Calculated properties

- α-cristobalite SiO$_2$(101) with 4.9 Q³ silanols/nm², Hf atom (in C8H13HfO; bonded to O and 6 C, and to O of the surface) of the adsorbed product of the step O-H* + Hf(MeCp)2Me(OMe) → O-Hf(MeCp)Me(OMe)* + MeCpH, θ = 0.61 nm⁻²: HSE06 ΔSCF on r2SCAN+rVV10 geometries (remark: its lab check passed, but had no case like this; its calibration, in a metal, may not carry over; the product may have lower forms; less sure for a transition metal in a compound) Hf 4f7/2 binding energy (referenced to the vacuum level of the adsorbate-free surface, calibrated to one measured line) 21.47 eV
- gaseous AlMe(PH3), name: methyl(phosphine)aluminium: binary-encounter-Bethe (BEB) theory on Hartree-Fock orbitals with an ωB97M-V threshold (remark: not checked against measurements) maximum total EI cross section 12.2 Å², incident electron energy at maximum ionization cross section 56 eV
- polar orthorhombic (Pca21) HfO2 with Si on 6.25% of the cation sites, with the dopants filling adjacent cation planes in turn, normal to the polar phase's b axis, stress-free, Hf30Si2O64 cell, uniform polarization reversal through the tetragonal structure: r2SCAN+rVV10 (remark: not checked against measurements; the path passes a structure below both polar states) energy barrier for polarization reversal 2.1 meV per formula unit
- gaseous Hf(OMe)4(OH2), name: aquatetramethoxohafnium: binary-encounter-Bethe (BEB) theory on Hartree-Fock orbitals with an ωB97M-V threshold (remark: not checked against measurements; Hartree-Fock's electronic state may differ from DFT's) σ$_{ion}$ (total, electron impact, 10 eV) 0.0829 Å², σ$_{ion}$ (total, electron impact, 12 eV) 0.582 Å², σ$_{ion}$ (total, electron impact, 15 eV) 2.37 Å², σ$_{ion}$ (total, electron impact, 20 eV) 6.66 Å², σ$_{ion}$ (total, electron impact, 30 eV) 14.0 Å², σ$_{ion}$ (total, electron impact, 50 eV) 20.9 Å²